Simulation summary

| Compound | Space group | Case | Theory | Remark | Electron effective mass [electron masses] |
|---|---|---|---|---|---|
| Li2HgSiSSe3 | Cm | - | DFT-HSE06 | - | 0.21 |
| PtS | P42/mmc | - | DFT (LDA) | - | 1.08 |
| WMoAs2Br2 | P3m1 | +2% biaxial strain in the (0001) plane | rev-vdW-DF2 | - | 0.53 |
| indium phosphate (InPO4) | P6222 | - | LAK | - | 0.49 |
| LaYSn2Sb2O12 | P31m | +1.5% biaxial strain in the (0001) plane | DFT-PBEsol | - | 0.49 |
| InGaB2As4 | Cm | - | DFT-r2SCAN | - | 0.20 |
| InAl7As7P | Cm | -3% biaxial strain in the (100) plane | DFT-r2SCAN | doubtful | 0.32 |
| Na2SiMoN4 | I-4 | +4.5% biaxial strain in the (001) plane, other dimensions held | DFT-r2SCAN | - | 1.19 |